Calculated properties

formula & symmetry & case & functional & result \\
\hline
Ta4Mo3Ir intermetallic & Pmmm & biaxially strained by +0.8% in the (001) plane & OFR2 & average DOS within approximately ±0.2 eV of the Fermi level 0.561 states/eV per atom; elastic strain energy 2.310 meV atom⁻¹; mean in-plane stress σ_∥ (positive = tensile) 2.997 GPa \\
MgRh6Pd intermetallic & C2/m & - & PBEsol & average DOS within approximately ±0.2 eV of the Fermi level 1.190 states/eV per atom \\